Simulation summary

Task: estimate the strained cells' stresses (r2SCAN) result for Cu2SiO3 (space group Cmc21).
Answer: longitudinal elastic constant supplied to AMSET 88 GPa

Q: What does r²SCAN give for monoclinic Na2AlNbO5 (space group Cc)?
A: The bulk elastic modulus is 107 GPa.

Q: What does Boltzmann equation in r2SCAN+U give for Gd3BiTi4O14 (space group P21) (temperature: 300)?
A: The average frequency-normalised phonon broadening at 300 K at the r2SCAN+U level is 3.0 % and the κ_C/(κ_P + κ_C) at T = 300 K (r2SCAN+U phonon BTE) is 28.23 %.

Q: What does r²SCAN give for monoclinic GeSiAs2 (space group Cm)?
A: The magnetic moment per atom is 0.00 Bohr magnetons per atom.

Task: estimate the r²SCAN result for the (110) face of monoclinic SbAs3O6 (space group P21) (remark: perhaps lowered by a distortion).
Answer: specific surface energy 0.41 J m⁻²

Q: What does r2SCAN+U give for trigonal Nb2V4O9 (space group P-3c1)?
A: The bulk elastic modulus is 175 GPa.

Q: What does r²SCAN give for tetragonal Ba3Ga2Ge4 (space group I41/amd)?
A: The cell volume per atom is 28.1 Å3/atom.

Task: estimate the r2SCAN, intrinsic part, bands filled at 300 K result for monoclinic CdBi4 (space group P21/c).
Answer: intrinsic spin Hall conductivity calculated with r²SCAN 213 ħ/e S/cm and σ_SH (r2SCAN, spin ∥ spin current) 144 ħ/e S/cm